When Ca3SnN in Pm-3m is calculated with r²SCAN, the largest local moment is 0.20 μB, the saturation magnetisation μ_0M_s is 0.04 T, the magnitude of the spin polarisation of the Fermi-level density of states is 34 % and the ferromagnetic stabilization energy relative to the lowest competing magnetic order is 7 meV per magnetic atom.
We ran r²SCAN on Sc6FeAs2 in P-62m and found that its largest local moment is 2.25 μB, its saturation magnetisation μ_0M_s is 0.04 T, its magnitude of the spin polarisation of the Fermi-level density of states is 38 % and its ferromagnetic stabilization energy relative to the lowest competing magnetic order is 9 meV per magnetic atom.
When TaNb2VSe8 in R3m is calculated with r²SCAN+rVV10 (remark: the magnetic order is undecided), the largest local moment is 1.14 μB, the saturation magnetisation μ_0M_s is 0.16 T, the magnitude of the spin polarisation of the Fermi-level density of states is 42 % and the ferromagnetic stabilization energy relative to the lowest competing magnetic order is 1 meV per magnetic atom.
When Fe2Ga3 in P-3m1 is calculated with revTPSS, the largest local moment is 2.04 μB, the saturation magnetisation μ_0M_s is 0.00 T, the magnitude of the spin polarisation of the Fermi-level density of states is 0.00 % and the ferromagnetic stabilization energy relative to the lowest competing magnetic order is -14 meV per magnetic atom.